BiBaO₃ (R3̄) | r2SCAN | electrons per atom (filled shells, O 2p) 5.0 | band centre from the Fermi level (filled shells, O 2p) -3.14 eV
Pd₄Ti₅P₄ (I4/m) | r2SCAN | electrons per atom (filled shells, Ti 3d) 3.0 | band centre from the Fermi level (filled shells, Ti 3d) -2.14 eV | electrons per atom (filled shells, Pd 4d) 9.2 | band centre from the Fermi level (filled shells, Pd 4d) -3.89 eV | electrons per atom (filled shells, P 3p) 3.8 | band centre from the Fermi level (filled shells, P 3p) -4.71 eV
Y2ZnO4 (C2/m) | r2SCAN | electrons per atom (filled shells, Y 4d) 1.2 | band centre from the valence band top (filled shells, Y 4d) -2.45 eV | electrons per atom (filled shells, Zn 3d) 9.9 | band centre from the valence band top (filled shells, Zn 3d) -5.08 eV | electrons per atom (filled shells, O 2p) 5.0 | band centre from the valence band top (filled shells, O 2p) -1.81 eV
Pt8In2As (P4/mmm) | r2SCAN | electrons per atom (filled shells, As 4s) 1.6 | band centre from the Fermi level (filled shells, As 4s) -12.82 eV | electrons per atom (filled shells, As 4p) 3.5 | band centre from the Fermi level (filled shells, As 4p) -5.62 eV
C₈H₁₁N₄NaO₈ (P1̄) | r2SCAN+rVV10 | electrons per atom (filled shells, H 1s) 0.5 | band centre from the valence band top (filled shells, H 1s) -7.19 eV
pyrochlore Mn₂Tl₂O₇ | r2SCAN+U | electrons per atom (filled shells, O 2p) 4.9 | band centre from the valence band top (filled shells, O 2p) -2.82 eV
InNbTe₂O₈ (Pca2₁) | r2SCAN | electrons per atom (filled shells, In 5s) 0.6 | band centre from the valence band top (filled shells, In 5s) -5.76 eV | electrons per atom (filled shells, In 5p) 0.7 | band centre from the valence band top (filled shells, In 5p) -4.15 eV | electrons per atom (filled shells, Nb 4d) 2.5 | band centre from the valence band top (filled shells, Nb 4d) -3.80 eV
PtCo₂Zr (P4/mmm) | r2SCAN | electrons per atom (filled shells, Zr 4d) 3.2 | band centre from the Fermi level (filled shells, Zr 4d) -3.18 eV | electrons per atom (filled shells, Co 3d) 7.8 | band centre from the Fermi level (filled shells, Co 3d) -1.97 eV | electrons per atom (filled shells, Pt 5d) 8.9 | band centre from the Fermi level (filled shells, Pt 5d) -4.12 eV